Simulation summary

Calculations on the reaction O-H* + HfCp(OMe)3 → O-Hf(C5H5)(OMe)2* + MeOH (HfCp(OMe)3 = (cyclopentadienyl)trimethoxohafnium) at a full inhibitor layer of aniline (bound by aniline + OH* → C6H6N* + H2O; 4.2 per nm²) on amorphous HfO2 with 6.7 OH per nm² (1.19 nm² cell, gas at 10 Pa) with transition-state theory on ωB97M-V//r²SCAN+rVV10 (remark: not checked against measurements; a surface atom is drawn up, over an unknown barrier; an unconfirmed saddle; one patch of a glass that a learned potential made; with estimated vibrations) yield a common logarithm of the forward reaction rate coefficient (per second, from the adsorbed state) at 250 °C of -15.2.